First-principles data

When SrCaTi2O6 (space group I-42m) is calculated with DFT (LDA), the calculated E_gap is 2.07 eV.

We ran hybrid DFT (HSE06) on a (100)-oriented film of Al2 Pd1 Ti3 (about 10 Å thick ({110} on the underlying tetragonal axes)) and found that its electronic DOS in a window of about ±0.2 eV centered on the Fermi energy is 0.802 states/eV per atom.

We ran DFT (r2SCAN) on a neutral missing Ba atom (9-fold site) in Ba4 O10 Sc3 (space group No. 139) (34-atom cell) and found that its average outward displacement of the defect's nearest neighbors is 0.057 Å and its displacement d_max of the most displaced host atom is 0.121 Å.

We ran BEEF-vdW on Fe incorporated on the Ni sublattice (site 1 of 2) in Ca1 Ni4 O8 (space group No. 166) (1 in 8) and found that its calculated E_LUMO − E_HOMO is 0.000 eV.

When ordered Ba0.5Sr0.5Au2 (space group No. 191) is calculated with hybrid DFT (HSE06) (remark: doubtful: it includes the strain energy of another functional's geometry), the E_f is -0.71 eV/atom.

When SbAt3 (space group R-3) is calculated with HSE03, the calculated min. direct gap is 1.789 eV and the directionally averaged hole effective mass (harmonic mean) is 0.706 m0.

We ran hybrid DFT (HSE06) on Fe incorporated on the Ge sublattice in Ga2 Ge1 O5 (space group No. 58) (1 in 4) (remark: doubtful: it includes the strain energy of another functional's geometry) and found that its ΔE_sub is 2.77 eV.

When the (11-20) facet of Pb1 Po2 Sn1 (space group No. 166) (9.2 Å film) is calculated with BEEF-vdW (remark: doubtful: it includes the strain energy of another functional's geometry), the surface formation energy is 0.20 J/m^2.

We ran r²SCAN+rVV10 on Mo3 Ta1 W4 (space group No. 47) and found that its electronic DOS in a window of about ±0.4 eV centered on the Fermi energy is 0.416 states/eV per atom.

We ran DFT-PBEsol on the (100) facet of Co1 In2 (space group No. 70) (5.2 Å film) and found that its work function Φ is 4.27 eV.

We ran DFT-PBEsol on the (100) facet of Ca1 Cl2 Cs2 I2 (space group No. 139) (13.5 Å film) and found that its E_vac − E_CBM is 1.50 eV.

We ran DFT (r2SCAN) on Ag1 Au1 Cr1 Pd1 (space group No. 47) and found that its electronic DOS in a window of about ±0.4 eV centered on the Fermi energy is 0.513 states/eV per atom, its spin polarisation in the vicinity of the Fermi level is 64.88 %, its G_H is 47.12 GPa, its VRH Young's modulus is 126.4 GPa, its largest on-site spin moment is 3.922 μ_B and its alloy formation enthalpy from the P4/mmm parent compounds CrPdAu2 and CrPdAg2 is -21.87 meV per atom.

We ran hybrid DFT (HSE06) on the (10-11) facet of Al6 Cu1 La2 Si4 (space group No. 166) (10.8 Å film) and found that its calculated E_gap is 0.00 eV.

We ran DFT (r2SCAN) on a (100)-oriented film of Bi1 N1 Y2 (about 11 Å thick (on the ordered crystal's own axes), with La for the outermost Y) and found that its work function Φ is 2.89 eV.

When Sn incorporated on the In sublattice (site 2 of 2) in In3 N2 Y9 (space group No. 164) (1 in 6) is calculated with DFT (r2SCAN), the electronic DOS in a window of about ±0.4 eV centered on the Fermi energy is 0.721 states/eV per atom.

When Co (space group Fm-3m) is calculated with DFT (r2SCAN), the unit cell dimension a is 10.54 Å. Experiment gives it a = 3.544 Å (αCo (fcc)).